DFT results

r²SCAN gives SrEuH2Br2 (P4mm) a quadrupole coupling size (Eu) of 120 MHz, a highest NQR line (Eu) of 35.9 MHz, a field gradient Vzz (H) of 0.019 ×10²¹ V/m², a field gradient's asymmetry (H) of 0.55, a quadrupole coupling size (H) of 0.0013 MHz and a highest NQR line (H) of 0.0012 MHz. r²SCAN gives tetragonal CoNiCu (No. 129) a quadrupole coupling size (Ni) of 2.29 MHz, a highest NQR line (Ni) of 1.15 MHz, a field gradient Vzz (Cu) of 0.23 ×10²¹ V/m², a field gradient's asymmetry (Cu) of 0.00, a quadrupole coupling size (Cu) of 1.22 MHz and a highest NQR line (Cu) of 0.608 MHz. r²SCAN gives tetragonal CoNiRh₂ (No. 123) a quadrupole coupling size (Ni) of 1.54 MHz, a highest NQR line (Ni) of 0.768 MHz, a field gradient Vzz (Rh) of 0.88 ×10²¹ V/m² and a field gradient's asymmetry (Rh) of 0.79. r2SCAN+rVV10 predicts that trigonal RbBaBiBr₆ (No. 163) has a quadrupole coupling size (Ba) of 28.4 MHz, a highest NQR line (Ba) of 14.2 MHz, a field gradient Vzz (Bi) of 0.38 ×10²¹ V/m², a field gradient's asymmetry (Bi) of 0.00, a quadrupole coupling size (Bi) of 3.87 MHz and a highest NQR line (Bi) of 0.646 MHz. r2SCAN+rVV10 predicts that rhombohedral LaCu₃Te₃ (No. 148) has a quadrupole coupling size (Cu) of 4.53 MHz, a highest NQR line (Cu) of 2.29 MHz, a field gradient Vzz (Te) of 4.44 ×10²¹ V/m² and a field gradient's asymmetry (Te) of 0.90. r²SCAN gives monoclinic PbCd₂ZnF₈ (No. 10) a quadrupole coupling size (Zn) of 4.25 MHz and a highest NQR line (Zn) of 1.21 MHz. r²SCAN gives tetragonal ZnRuSbO₆ (No. 102) a quadrupole coupling size (Ru) of 26.7 MHz, a highest NQR line (Ru) of 7.84 MHz, a field gradient Vzz (Sb) of -3.46 ×10²¹ V/m², a field gradient's asymmetry (Sb) of 0.08, a quadrupole coupling size (Sb) of 45.5 MHz and a highest NQR line (Sb) of 13.6 MHz. r²SCAN predicts that triclinic MgAg₆Ga (No. 2) has a quadrupole coupling size (Ga) of 33.3 MHz and a highest NQR line (Ga) of 16.7 MHz. r²SCAN predicts that hexagonal La₃NiAl₃Ge₂ (No. 189) has a quadrupole coupling size (Ni) of 10.3 MHz, a highest NQR line (Ni) of 5.20 MHz, a field gradient Vzz (Al) of -1.69 ×10²¹ V/m², a field gradient's asymmetry (Al) of 0.51, a quadrupole coupling size (Al) of 5.99 MHz and a highest NQR line (Al) of 1.72 MHz. r²SCAN gives Na2Cr2TaSe6 (C2/m) a quadrupole coupling size (Cr) of 4.06 MHz, a highest NQR line (Cr) of 2.28 MHz, a field gradient Vzz (Ta) of 10.7 ×10²¹ V/m², a field gradient's asymmetry (Ta) of 0.65, a quadrupole coupling size (Ta) of 817 MHz and a highest NQR line (Ta) of 167 MHz. r²SCAN gives CoNiPt (P21/m) a quadrupole coupling size (Ni) of 2.55 MHz and a highest NQR line (Ni) of 1.32 MHz. r²SCAN predicts that tetragonal SrAu₂InAl (No. 119) has a quadrupole coupling size (In) of 49.0 MHz, a highest NQR line (In) of 8.17 MHz, a field gradient Vzz (Al) of -0.74 ×10²¹ V/m², a field gradient's asymmetry (Al) of 0.00, a quadrupole coupling size (Al) of 2.62 MHz and a highest NQR line (Al) of 0.785 MHz. r2SCAN+U gives Mn₃Al₂Si₃O₁₂ garnet a quadrupole coupling size (Al) of 2.15 MHz, a highest NQR line (Al) of 0.645 MHz, a field gradient Vzz (Si) of -1.64 ×10²¹ V/m², a field gradient's asymmetry (Si) of 0.00, a field gradient Vzz (O) of 5.75 ×10²¹ V/m² and a field gradient's asymmetry (O) of 0.25. r2SCAN+rVV10 predicts that CsRbHfBr6 (P-31c) has a quadrupole coupling size (Rb) of 7.21 MHz, a highest NQR line (Rb) of 3.61 MHz, a field gradient Vzz (Hf) of 0.28 ×10²¹ V/m², a field gradient's asymmetry (Hf) of 0.00, a quadrupole coupling size (Hf) of 22.8 MHz and a highest NQR line (Hf) of 4.88 MHz. r²SCAN gives monoclinic Ti₃InN (No. 12) a quadrupole coupling size (N) of 0.155 MHz and a highest NQR line (N) of 0.141 MHz. r²SCAN predicts that tetragonal Ru₂PdAl₃ (No. 123) has a quadrupole coupling size (Pd) of 116 MHz and a highest NQR line (Pd) of 34.8 MHz. r²SCAN predicts that olivine-type NaGdGeO₄ has a quadrupole coupling size (Gd) of 496 MHz, a highest NQR line (Gd) of 255 MHz, a field gradient Vzz (Ge) of -6.08 ×10²¹ V/m², a field gradient's asymmetry (Ge) of 0.98, a quadrupole coupling size (Ge) of 28.8 MHz and a highest NQR line (Ge) of 4.41 MHz. r²SCAN gives orthorhombic MgPd₄In (No. 65) a quadrupole coupling size (In) of 10.8 MHz and a highest NQR line (In) of 1.75 MHz. r²SCAN gives rhombohedral ZnGa₂Al₄ (No. 166) a quadrupole coupling size (Ga) of 13.5 MHz and a highest NQR line (Ga) of 6.77 MHz. r²SCAN gives K4Mo2O6S2·3H2O (C2/c) a quadrupole coupling size (S) of 7.11 MHz and a highest NQR line (S) of 3.58 MHz. r2SCAN+U+rVV10 predicts that monoclinic Na₂SrMnBr₈ (No. 10) has a quadrupole coupling size (Sr) of 40.7 MHz, a highest NQR line (Sr) of 6.74 MHz, a field gradient Vzz (Mn) of -2.15 ×10²¹ V/m², a field gradient's asymmetry (Mn) of 0.09, a quadrupole coupling size (Mn) of 17.2 MHz and a highest NQR line (Mn) of 5.15 MHz. r²SCAN predicts that tetragonal SrZn₃In (No. 107) has a quadrupole coupling size (In) of 35.1 MHz and a highest NQR line (In) of 5.85 MHz. r2SCAN+rVV10 predicts that monoclinic Y₄GeBiTe₂ (No. 10) has a quadrupole coupling size (Bi) of 39.0 MHz and a highest NQR line (Bi) of 6.48 MHz. r²SCAN gives CaIn2ZrO6 (R3) a quadrupole coupling size (Zr) of 23.0 MHz and a highest NQR line (Zr) of 6.89 MHz.